First-principles data

Calculations on NiGe2 (Pnnm) with PBEsol+DMFT yield a largest lasting moment of a d shell in the paramagnet of 0.038 μB, a largest instantaneous moment of a d shell of 0.995 μB and a mass enhancement of the quasiparticles of 1.095.
Calculations on BaSrCuO3 (No. 59) ((2,2) superlattice) with PBEsol+DMFT yield a largest lasting moment of a d shell in the paramagnet of 0.286 μB, a largest instantaneous moment of a d shell of 0.901 μB and a mass enhancement of the quasiparticles of 1.649.
Calculations on tetragonal Mo2B with PBEsol+DMFT yield a largest lasting moment of a d shell in the paramagnet of 0.076 μB, a largest instantaneous moment of a d shell of 1.735 μB and a mass enhancement of the quasiparticles of 1.094.
With PBEsol+DMFT, we obtain for NiZnGa (No. 131) a largest lasting moment of a d shell in the paramagnet of 0.043 μB, a largest instantaneous moment of a d shell of 0.944 μB and a mass enhancement of the quasiparticles of 1.131.
With PBEsol+DMFT, we obtain for MoPt2-type VPt2 a largest lasting moment of a d shell in the paramagnet of 0.300 μB, a largest instantaneous moment of a d shell of 1.910 μB and a mass enhancement of the quasiparticles of 1.263.
Calculations on Fe2B (No. 140) with PBEsol+DMFT yield a largest lasting moment of a d shell in the paramagnet of 0.857 μB, a largest instantaneous moment of a d shell of 1.929 μB and a mass enhancement of the quasiparticles of 2.099.
With PBEsol+DMFT, we obtain for WPd2Cd (No. 166) a largest lasting moment of a d shell in the paramagnet of 0.019 μB, a largest instantaneous moment of a d shell of 0.690 μB and a mass enhancement of the quasiparticles of 1.016.
Calculations on LaVN2 (P4/mmm) with PBEsol+DMFT yield a largest lasting moment of a d shell in the paramagnet of 0.182 μB, a largest instantaneous moment of a d shell of 1.681 μB and a mass enhancement of the quasiparticles of 1.323.
With PBEsol+DMFT, we obtain for HfFeAg4 (F-43m) a largest lasting moment of a d shell in the paramagnet of 2.823 μB and a largest instantaneous moment of a d shell of 2.898 μB.
Calculations on L12 Ni3Mn (No. 221) with PBEsol+DMFT yield a largest lasting moment of a d shell in the paramagnet of 3.341 μB and a largest instantaneous moment of a d shell of 3.543 μB.
With PBEsol+DMFT, we obtain for Cu2AlFeS4 (No. 82) a largest lasting moment of a d shell in the paramagnet of 3.182 μB and a largest instantaneous moment of a d shell of 3.290 μB.
Calculations on layered LiNbO2 with PBEsol+DMFT yield a largest lasting moment of a d shell in the paramagnet of 0.000 μB and a largest instantaneous moment of a d shell of 1.511 μB.
Calculations on HfNiGe (P-6m2) with PBEsol+DMFT yield a largest lasting moment of a d shell in the paramagnet of 0.050 μB, a largest instantaneous moment of a d shell of 1.003 μB and a mass enhancement of the quasiparticles of 1.122.
Calculations on Mn2Co4AlGe (No. 123) ((1,1) superlattice) with PBEsol+DMFT yield a largest lasting moment of a d shell in the paramagnet of 3.323 μB and a largest instantaneous moment of a d shell of 3.522 μB.
With PBEsol+DMFT, we obtain for D022 VNi3 (I4/mmm) a largest lasting moment of a d shell in the paramagnet of 0.248 μB, a largest instantaneous moment of a d shell of 1.907 μB and a mass enhancement of the quasiparticles of 1.415.
Calculations on ScNiZn (No. 74) with PBEsol+DMFT yield a largest lasting moment of a d shell in the paramagnet of 0.047 μB, a largest instantaneous moment of a d shell of 0.996 μB and a mass enhancement of the quasiparticles of 1.129.
Calculations on Fe3CuBi2Sb2Te4 (No. 6) ((1,1) superlattice) with PBEsol+DMFT (remark: not the ground state) yield a largest lasting moment of a d shell in the paramagnet of 2.755 μB and a largest instantaneous moment of a d shell of 2.838 μB.
With PBEsol+DMFT, we obtain for CuPtCo2O4 (P2/m) (1 + 1 superlattice) a largest lasting moment of a d shell in the paramagnet of 0.221 μB, a largest instantaneous moment of a d shell of 1.109 μB and a mass enhancement of the quasiparticles of 1.172.
With PBEsol+DMFT, we obtain for CsTlNiSe2 (No. 44) a largest lasting moment of a d shell in the paramagnet of 0.035 μB and a largest instantaneous moment of a d shell of 0.967 μB.
With PBEsol+DMFT, we obtain for Cr2TiTe4 (C2/m) a largest lasting moment of a d shell in the paramagnet of 3.748 μB and a largest instantaneous moment of a d shell of 3.917 μB.
Calculations on Co2Cu3Pd3 (No. 47) ((1,1) superlattice) with PBEsol+DMFT yield a largest lasting moment of a d shell in the paramagnet of 1.886 μB and a largest instantaneous moment of a d shell of 1.979 μB.
With PBEsol+DMFT, we obtain for Fe2Pd4CuAg (No. 123) ((1,1) superlattice) a largest lasting moment of a d shell in the paramagnet of 2.829 μB and a largest instantaneous moment of a d shell of 2.966 μB.
With PBEsol+DMFT, we obtain for CrFeNi8 (No. 85) ((2,2) superlattice) a largest lasting moment of a d shell in the paramagnet of 2.408 μB and a largest instantaneous moment of a d shell of 2.991 μB.
With PBEsol+DMFT, we obtain for HfTiW4N2 (No. 99) ((1,1) superlattice) a largest lasting moment of a d shell in the paramagnet of 0.078 μB, a largest instantaneous moment of a d shell of 1.481 μB and a mass enhancement of the quasiparticles of 1.027.